First-principles data

formula, space group, case, observed, functional, result
tetragonal Y2Cu2O5, I4_1/amd, -, -, r2SCAN+U, density ρ 5.27 g/cc; ΔE vs. competing phases 274 meV per atom
orthorhombic BaTe2O7, Imma, -, -, DD-RSH-CAM with spin-orbit coupling, "calculated smallest vertical gap relative to the band gap E_g, both from DD-RSH-CAM 0.14 eV"
WC-type molybdenum mononitride, -, -, MoN (phase not stated): formation enthalpy -70 kJ/mol, r2SCAN, heat of formation -0.4 eV atom⁻¹
monoclinic HfTi4N, C2/c, (310) slab, -, r2SCAN, surface energy per unit area 2.3 J/m2